Simulation summary

the reaction Ru(CH3)Cp(CO)2* + H* → RuCp(CO)2* + CH4* on Ru(0001) precovered with 10.1 H per nm² (1.59 nm² cell) was studied in rev-vdW-DF2 (remark: this method missed its lab check on clean surfaces' barriers; the search may have missed a lower arrangement of the layer; the clean surface's value is doubtful; the clean surface's cell may differ in width), where its change in transition-state energy from the clean surface, with both energies relative to the gas equals 0.31 eV.